First-principles data

1. clean Si(111)-2×2 with adatoms, gain peak (mostly the symmetric Si-H stretch of SiH2 bonded to Cl and Si) in the infrared difference spectrum (after less before, reacting groups only, field normal to the surface, 20 cm-1 line width) of the step SiH2Cl2(g) → SiH2Cl* + Cl* (at an adatom and the nearest rest atom (bare Si and bare Si)), 1.5 nm² cell: r2SCAN+rVV10 (remark: not checked against measurements; this method's intensities are noisy on Si and Ge, and weak ones by twofold or more; the product may have lower forms) IR intensity gain per cell, expressed as a single line of equal peak height 9.3 km/mol
2. amorphous SiO2 with 4.1 OH per nm², gain peak (mostly the Si-O stretch of OH bonded to Si; the higher in wavenumber of 2 such) in the infrared difference spectrum (after less before, reacting groups only, field normal to the surface, 20 cm-1 line width) of the step O-SiHCl2* + H2O → O-SiHCl(OH)* + HCl (earlier: SiHCl3 binds at O-H and loses Cl as HCl), 1.5 nm² cell: r2SCAN+rVV10 (remark: not checked against measurements; one small patch, and a learned potential made the glass; the product may have lower forms) IR intensity gain per cell, expressed as a single line of equal peak height 22 km/mol
3. (2×1)-reconstructed Ge(100) surface with each dimer capped by one OH and one H and all OH on the same side of the row, gain peak (mostly the rock of CH3 bonded to N; the lower in wavenumber of 2 such) in the infrared difference spectrum (after less before, reacting groups only, field normal to the surface, 20 cm-1 line width) of the step O-H* + Hf(NMe2)4 → O-Hf(NMe2)3* + HNMe2, 1.3 nm² cell: r2SCAN+rVV10 (remark: not checked against measurements; this method's intensities are noisy on Si and Ge, and weak ones by twofold or more; the product may have lower forms) IR intensity gain per cell, expressed as a single line of equal peak height 7.3 km/mol
4. OH-covered monoclinic HfO2(-111) (2.3 terminal OH nm⁻², 2.3 bridging OH nm⁻²), gain peak (mostly the antisymmetric C-H stretch of CH3 bonded to Si) in the infrared difference spectrum (after less before, reacting groups only, field normal to the surface, 20 cm-1 line width) of the step O-H* + SiMe3(NMe2) → O-SiMe3* + HNMe2, 1.3 nm² cell: r2SCAN+rVV10 (remark: not checked against measurements; the product may have lower forms) IR intensity gain per cell, expressed as a single line of equal peak height 12 km/mol
5. hydroxylated alpha-Al2O3 (0001) carrying 15.3 × 10¹⁴ bridging OH/cm², gain peak (mostly the antisymmetric C-H stretch of CH3 bonded to Si) in the infrared difference spectrum (after less before, reacting groups only, field normal to the surface, 20 cm-1 line width) of the step O-H* + SiMe3(NMe2) → O-SiMe3* + HNMe2, 1.4 nm² cell: r2SCAN+rVV10 (remark: not checked against measurements; the product may have lower forms) IR intensity gain per cell, expressed as a single line of equal peak height 22 km/mol
6. β-Si3N4(0001) functionalized with NH2 at 6.0/nm² and NH at 6.0/nm², gain peak (mostly the C-H stretch of CH3 bonded to N) in the infrared difference spectrum (after less before, reacting groups only, field normal to the surface, 20 cm-1 line width) of the step N-H* + SiMe3(NMe2) → N-SiMe2(NMe2)* + CH4, 1.5 nm² cell: r2SCAN+rVV10 (remark: not checked against measurements; the product may have lower forms) IR intensity gain per cell, expressed as a single line of equal peak height 99 km/mol